DFT results

WC predicts that an atomically thin sheet of Hf2S2SeTe (both in-plane lattice constants changed by +1.5%) has a conduction band minimum below the vacuum level of 4.91 eV. revPBE predicts that an atomically thin sheet of GaInSe2 (remark: doubtful) has a conduction band minimum below the vacuum level of 4.29 eV. PBEsol predicts that an atomically thin sheet of MoS4W has a conduction band minimum below the vacuum level of 4.01 eV. HSE06 gives an atomically thin sheet of O2Sn (+2% in-plane uniaxial strain perpendicular to the shortest lattice vector) a conduction band minimum below the vacuum level of 5.24 eV. WC predicts that an atomically thin sheet of CdO4Sn3 (remark: doubtful) has a conduction band minimum below the vacuum level of 3.02 eV. r²SCAN+D3(BJ) gives an atomically thin sheet of BP a conduction band minimum below the vacuum level of 4.15 eV. PBE+D3(BJ) gives an atomically thin sheet of BeCSSi (remark: doubtful) a conduction band minimum below the vacuum level of 4.09 eV. PBE gives an atomically thin sheet of In4S3Te (both in-plane lattice constants changed by +3%) (remark: doubtful) a conduction band minimum below the vacuum level of 3.96 eV.